Simulation summary

TiN(001) on LaAlO₃(101̄0)
functional: r2SCAN+rVV10
remark: this method failed a lab check: a work of adhesion's change between two substrates
interfacial work of separation: 1.01 J/m²
work of adhesion (capped at twice the metal surface energy): 1.01 J/m²
Young's contact angle: 116 deg

film of tetragonal MoSi₂(101) on tetragonal La₂O₂Te(101)
functional: r2SCAN+rVV10
shortest interatomic distance across the interface: 3.05 angstrom
interface dipole Δ: 2.06 eV

cesium aluminate (Fd3̄m)
functional: r²SCAN
D_calc: 4.75 g/cm^3
E_compound − E_competing phases: -161 meV per atom
cohesion energy: 5.26 eV per atom

carbon in copper at 850 K
functional: r²SCAN
free energy of grain boundary segregation: -0.702 eV
grain boundary segregation energy for the lowest-energy site: -0.960 eV
solute relaxation volume: 9.58 Å^3